Calculated properties

[r2SCAN+U] Mn2TeO6 [No. 57]: Bader volume averaged over Mn sites = 7.8 Å3, Bader volume averaged over Te sites = 8.7 Å3, Bader volume averaged over O sites = 12.2 Å3
[r2SCAN] IrBiO4 [No. 15]: ωp = 0.76 eV, vF,rms = 1.15 ×10⁵ m/s, product of resistivity and mean free path = 111 ×10⁻¹⁶ Ω m², ωp,min = 0.71 eV, Drude plasma energy (maximum over directions) = 0.82 eV, ρ × λ (best axis) = 99.1 ×10⁻¹⁶ Ω m²
[r2SCAN] Ga4AuSr2Ge3 [No. 115]: ε2^inter(3 eV) = 16, ε2^inter(5 eV) = 6.3
[r2SCAN] CaLa2Rh4As3 [P-4m2]: ωp = 1.79 eV, vF,rms = 3.00 ×10⁵ m/s, product of resistivity and mean free path = 48.9 ×10⁻¹⁶ Ω m², ωp,min = 1.72 eV, Drude plasma energy (maximum over directions) = 1.93 eV, ρ × λ (best axis) = 47.5 ×10⁻¹⁶ Ω m²
[r2SCAN+U+rVV10] TiPbTlBr6 [No. 1]: formation energy per atom = -1.2 eV/atom
[r2SCAN] Al2GaIrSc3Ge2 [No. 38]: minimum iridium–aluminum bond distance d_min = 2.55 Å, minimum aluminum–germanium bond distance d_min = 2.60 Å, minimum gallium–germanium bond distance d_min = 2.60 Å, minimum scandium–iridium bond distance d_min = 2.73 Å
[r2SCAN+rVV10] Bi3Sr9N2 [No. 164]: formation energy per atom = -1.0 eV/atom
[GW (G0W0@r2SCAN)] PbZrO3 [Amm2]: computed minimum direct band gap = 4.27 eV, Z factor at the valence band edge = 0.77, Z_CBM = 0.83, computed SOC-corrected band gap = 3.72 eV, computed smallest same-k valence-to-conduction gap with SOC = 4.00 eV
[r2SCAN+rVV10] Bi3CsSe5 [No. 62]: computed Eg = 1.2 eV
[r2SCAN] GaCuPtPd [No. 47]: Fermi-level DOS projected onto Pd 4d orbitals (per eV per Pd atom) = 0.097, Fermi-level DOS projected onto Pt 5d orbitals (per eV per Pt atom) = 0.12, Fermi-level DOS projected onto Cu 3d orbitals (per eV per Cu atom) = 0.060, Fermi-level DOS projected onto Ga 4s orbitals (per eV per Ga atom) = 0.094, Fermi-level DOS projected onto Ga 4p orbitals (per eV per Ga atom) = 0.15
[r2SCAN+rVV10] RhLa7Br12 [No. 148]: mean atomic volume = 34 Å³ per atom
[HSE06] AcPm2Cs3Te6 [No. 12] (remark: 4f levels left out): computed Eg = 2.1 eV
[r2SCAN with spin–orbit coupling] TaK2F7 [No. 62]: spin splitting of the valence band = 0.00 meV, coefficient α of the SOC-induced valence-band spin splitting = 0.00 eV Å, magnitude of the conduction-band spin splitting = 0.00 meV, spin-splitting parameter α of the conduction band = 0.00 eV Å
[r2SCAN] AuNiZr [No. 107]: spectral width of the hyperbolic regime = 0.00 eV, mean imaginary part of the interband dielectric function from 800 to 2500 nm = 11
[r2SCAN] Ni8Si2P [Immm]: ρλ product along the least favorable axis = 20.4 ×10⁻¹⁶ Ω m²
[r2SCAN] Sn4CuPd3Ca2 [No. 115]: λ at the reflectance dip = 420 nm, reflectance at the dip minimum = 29 %